{"compound": "Sc3InAlN5", "space_group": "I4mm, #107", "system": "+2% equibiaxial strain in (110)", "method": "DFT (PBE)", "electron effective mass m* [m_0]": 0.26}
{"compound": "cubic perovskite SrHfO3", "method": "DFT (PBEsol)", "electron effective mass m* [m_0]": 0.46}
{"compound": "ScAlN2", "space_group": "P4/mmm", "method": "vdW-DF-C09", "electron effective mass m* [m_0]": 0.22}
{"compound": "BaSrO2", "space_group": "R-3m", "system": "-4.5% biaxial strain in the (0001) plane, other dimensions held", "method": "DFT (PBE)", "electron effective mass m* [m_0]": 0.48}
{"compound": "hexagonal LiO", "space_group": "P63/mmc", "system": "+0.5% uniaxial strain along [11-20]", "method": "DFT (PBEsol)", "electron effective mass m* [m_0]": 0.90}
{"compound": "Mo4SeTe7", "space_group": "Pm, #6", "system": "+3% equibiaxial strain in (001)", "method": "WC", "electron effective mass m* [m_0]": 0.75}
{"compound": "Mg2CdGeO4", "space_group": "P4mm, #99", "method": "DFT-LDA", "electron effective mass m* [m_0]": 0.49}
{"compound": "NaAgAl2S4", "space_group": "C2/m", "system": "at 1 GPa", "method": "DFT (PBE)", "electron effective mass m* [m_0]": 0.25}
{"compound": "YSc2AlN4", "space_group": "Cccm, #66", "method": "DFT (r2SCAN)", "remark": "doubtful", "electron effective mass m* [m_0]": 0.29}
{"compound": "LiHTe", "space_group": "Pmc21", "method": "PBE+D3(BJ)", "electron effective mass m* [m_0]": 0.46}
{"compound": "GeMoN2F4", "space_group": "Amm2, #38", "method": "mBJ", "remark": "doubtful", "electron effective mass m* [m_0]": 3.97}
{"compound": "La2AlLuO6", "space_group": "Pm, #6", "method": "vdW-DF-C09", "electron effective mass m* [m_0]": 0.50}
{"compound": "Li2NbTaO6", "space_group": "R-3, #148", "method": "DFT (PBE)", "electron effective mass m* [m_0]": 0.63}
{"compound": "CaZn2CdO4", "space_group": "Pm, #6", "method": "DFT (PBE)", "electron effective mass m* [m_0]": 0.18}
{"compound": "Sr2HfSnO6", "space_group": "I4/m, #87", "method": "DFT (PBEsol)", "electron effective mass m* [m_0]": 0.38}
{"compound": "Sc2GaAlO6", "space_group": "P-6m2, #187", "system": "4 GPa", "method": "DFT (PBE)", "electron effective mass m* [m_0]": 0.59}